Simulation summary

With harmonic transition-state theory on optB88-vdW//rev-vdW-DF2, we obtain for the reaction RhCl(CO)2* → Rh(CO)2* + Cl* on Rh(111) precovered with 5.0 C2H5 per nm² (1.01 nm² cell) (remark: the same calculation in rev-vdW-DF2 missed its lab check on clean surfaces' barriers; may be too fast, as any rise to the separated fragments isn't counted) a log10 of the probability of reaction per impinging gas molecule at 300 °C, provided the layer does not block it of 0.0.